{"compound": "HgZn4S5", "space_group": "R3m", "system": "(11-20) surface, 5.8 Å film", "method": "PBEsol+D3(BJ)", "remark": "doubtful: it includes the strain energy of another functional's geometry", "surface energy σ [J/m^2]": 0.80}
{"compound": "BiSbSeTe2", "space_group": "R3m", "system": "sheet, 3 layers", "method": "PBE+D3(BJ)", "remark": "doubtful: the gap is so narrow that the bands may be inverted", "harmonic mean of the directional hole effective masses [m_e]": 1.355}
{"compound": "Co3Pd intermetallic", "space_group": "#47", "method": "MEAM (force field)", "shear modulus (VRH average) [GPa]": 111.0, "E_VRH [GPa]": 290.1}
{"compound": "CoAl3 intermetallic", "space_group": "#123", "method": "r2SCAN+rVV10", "density of states N(E) averaged over approximately E_F ± 0.4 eV [states/eV per atom]": 0.419}
{"compound": "Hf3S4Se2", "space_group": "#12", "method": "PBE+D3(BJ)", "cell parameter a [Å]": 13.31, "b-axis length [Å]": 3.639, "c [Å]": 8.697, "calculated density [g/cm^3]": 6.723, "nearest-neighbor distance averaged over all atoms [Å]": 2.553, "lattice angle β of the conventional cell [deg]": 105.5}
{"compound": "O7Sc2SiTi(010) surface", "space_group": "#8", "system": "13.0 Å thick film", "method": "DFT-PBEsol", "electron affinity [eV]": 2.50}
{"compound": "AlBP2", "system": "sheet", "method": "DFT-PBEsol", "remark": "doubtful: the cell and its end members may not have kept one structure", "ΔE_mix vs. isostructural 2D BP and 2D AlP [meV per atom]": 203.0}
{"compound": "AsIn2P", "space_group": "#160", "system": "neutral P vacancy, 28 atoms/cell", "method": "DFT-PBE", "remark": "doubtful", "net μ_spin per cell [Bohr magnetons]": 0.244, "largest on-site spin moment [Bohr magnetons]": 0.019}
{"compound": "Y2Sc5N7 (yttrium scandium nitride)", "space_group": "#166", "method": "LAK", "remark": "doubtful: it includes the strain energy of another functional's geometry", "formation energy [eV/atom]": -2.00}
{"compound": "NbWS2Se2", "space_group": "P-6m2", "system": "Ta substituting for Nb, 1 in 4", "method": "optB88-vdW", "remark": "doubtful", "density of states N(E) averaged over approximately E_F ± 0.4 eV [states/eV per atom]": 0.390}
{"compound": "Ga5As4Sb", "space_group": "Cm", "system": "neutral As vacancy (site 4 of 4), 30-atom cell", "method": "DFT-PBEsol", "avg. 1NN radial relaxation around the defect (+ outward, − inward) [Å]": -0.351, "largest displacement magnitude among host-lattice atoms [Å]": 0.481}
{"compound": "TiPtSi2 (titanium platinum silicide)", "space_group": "#31", "method": "PET-OMat-S (machine-learned potential)", "K_0 [GPa]": 161}
{"compound": "Zn3SeTe2", "space_group": "P3m1", "system": "(11-20) surface, 4.2 Å film", "method": "DFT-PBEsol", "nearest-neighbor distance averaged over all atoms [Å]": 2.468, "distance between the top and bottom atomic planes of the slab [Å]": 2.735, "min. internuclear distance [Å]": 2.371}
{"compound": "Cd2Zn4Se3Te3", "space_group": "P3m1", "method": "DFT-PBEsol", "cell parameter a [Å]": 4.239, "c [Å]": 20.91}
{"compound": "C2NbSi", "space_group": "#186", "system": "neutral C antisite on the Si site, 32 atoms/cell", "method": "optB88-vdW", "density of states N(E) averaged over approximately E_F ± 0.4 eV [states/eV per atom]": 0.344}
{"compound": "Fe2CoNi intermetallic", "space_group": "#139", "system": "(100) surface, 7.3 Å thick film", "method": "DFT-PBE", "net magnetization [μ_B/atom]": 2.01}
{"compound": "HfMoO8TiV", "space_group": "#3", "method": "DFT-PBE", "density of states N(E) averaged over approximately E_F ± 0.4 eV [states/eV per atom]": 0.450, "spin polarisation near the Fermi level [%]": 79.81, "largest on-site spin moment [Bohr magnetons]": 1.486}
{"compound": "IrO2", "space_group": "P42/mnm", "system": "Sb substituting for Ir, 1 in 8", "method": "DFT-PBEsol", "density of states N(E) averaged over approximately E_F ± 0.4 eV [states/eV per atom]": 0.423}
{"compound": "RbKCu2O4", "space_group": "Amm2", "system": "(010) surface, 11.7 Å film", "method": "DFT-PBEsol", "electron affinity [eV]": 3.43}
{"compound": "thorite (O4SiTh)", "system": "(110) surface, 7.6 Å thick film", "method": "DFT-HSE06", "computed bandgap [eV]": 5.67}
{"compound": "Ge3Si3N8", "space_group": "Cc", "system": "neutral Si-on-Ge antisite (site 1 of 3), 28-atom cell", "method": "DFT-r2SCAN", "computed largest gap near E_F [eV]": 3.974, "computed energy separation between the highest filled and lowest empty states [eV]": 3.974}
{"compound": "MgPb3I8 (magnesium lead iodide)", "space_group": "#10", "system": "2D sheet, 1-layer-thick film", "method": "PBEsol+D3", "cleavage energy [J/m^2]": 0.25}
{"compound": "As2Ga2InSb(11-20) surface", "space_group": "#156", "system": "4.3 Å thick film", "method": "r2SCAN+D3(BJ)", "electron affinity [eV]": 3.67}
{"compound": "zinc blende GeSi(110) surface", "space_group": "#216", "system": "film thickness: 9.8 Å, termination: H", "method": "DFT (LDA)", "electron affinity [eV]": 3.42}